Simulation summary

an O vacancy holding one H in amorphous In-Ga-Zn oxide (In:Ga:Zn = 2:1:1); DD-PBE0 (remark: a learned potential made the glass; not checked against measurements; leaves out levels buried in the valence band; some of its traps are shallow in r2SCAN, and may ionise in a larger cell); scatter (standard deviation) over sites of the occupied Kohn-Sham defect level, q = -1 0.40 eV
oxygen vacancy in amorphous indium–zinc oxide (In:Zn atomic ratio 5:1); r²SCAN (remark: a learned potential made the glass; probably too shallow; leaves out levels buried in the valence band; some of its traps are shallow in r2SCAN, and may ionise in a larger cell); scatter (standard deviation) over sites of the occupied Kohn-Sham defect level, q = 0 0.26 eV
V_O–H complex with a single H in low-density a-InGaZnO4 (density 4.75 g/cm³); HSE06 (relaxed in HSE06) (remark: a learned potential made the glass; not checked against measurements; leaves out levels buried in the valence band; some of its traps are shallow in r2SCAN, and may ionise in a larger cell); scatter (standard deviation) over sites of the occupied Kohn-Sham defect level, q = -1 0.37 eV
O vacancy filled by one H in amorphous In-Ga-Zn oxide, In:Ga:Zn atomic ratio 1:4:1; DD-PBE0 (remark: a learned potential made the glass; not checked against measurements; leaves out levels buried in the valence band; some of its traps are shallow in r2SCAN, and may ionise in a larger cell); scatter (standard deviation) over sites of the occupied Kohn-Sham defect level, q = -1 0.53 eV
interstitial hydrogen in amorphous indium zinc oxide (In:Zn = 2:1); HISS (remark: a learned potential made the glass; not checked against measurements; leaves out levels buried in the valence band; some of its traps are shallow in r2SCAN, and may ionise in a larger cell); standard deviation over sites of the filled Kohn-Sham defect level (charge -1, as a hydroxyl beside two trapped electrons) 0.55 eV
oxygen vacancy in amorphous indium–zinc oxide (In:Zn atomic ratio 1:1); r²SCAN (remark: a learned potential made the glass; probably too shallow; leaves out levels buried in the valence band; some of its traps are shallow in r2SCAN, and may ionise in a larger cell); scatter (standard deviation) over sites of the occupied Kohn-Sham defect level, q = 0 0.26 eV
interstitial H in a non-crystalline In-Ga-Zn mixed oxide (In:Ga:Zn = 1:1:4 by moles of metal); HSE06 (relaxed in HSE06) (remark: a learned potential made the glass; not checked against measurements; leaves out levels buried in the valence band; some of its traps are shallow in r2SCAN, and may ionise in a larger cell); standard deviation over sites of the filled Kohn-Sham defect level (charge -1, as a hydroxyl beside two trapped electrons) 0.45 eV
V_O in a-In-Ga-Zn-O (In:Ga:Zn = 5:1:6); r²SCAN (remark: a learned potential made the glass; probably too shallow; leaves out levels buried in the valence band; some of its traps are shallow in r2SCAN, and may ionise in a larger cell); scatter (standard deviation) over sites of the occupied Kohn-Sham defect level, q = 0 0.29 eV
O vacancy filled by one H in amorphous In-Ga-Zn oxide, In:Ga:Zn atomic ratio 1:3:2; r²SCAN (remark: a learned potential made the glass; not checked against measurements; leaves out levels buried in the valence band; some of its traps are shallow in r2SCAN, and may ionise in a larger cell); scatter (standard deviation) over sites of the occupied Kohn-Sham defect level, q = -1 0.39 eV